Calculated properties

Formula & Space group & System & Functional & Result \\
\hline
Ca3Zn & Pm-3m & in the unit cell of Ca3Mg & r2SCAN+SOC & density of states within about 0.2 eV of the Fermi level 1.043 states/eV per atom \\
MnNi5P & P4/mmm & - & DFT-PBEsol & density of states within about 0.2 eV of the Fermi level 0.426 states/eV per atom; spin polarisation near the Fermi level 61.04 %; shear modulus (Hill average) 94.28 GPa; Young's modulus (Hill average) 245.8 GPa; elastic constant C11 303.7 GPa; elastic constant C12 169.1 GPa \\
Ir2ZnGe & Fm-3m & in the unit cell of Ni2ZnGe & DFT-HSE06 & density of states within about 0.2 eV of the Fermi level 0.186 states/eV per atom; mean Fermi velocity 5.982 10⁵ m/s \\
LuNiSiN & P4/nmm & - & TPSS & density of states within about 0.2 eV of the Fermi level 0.323 states/eV per atom \\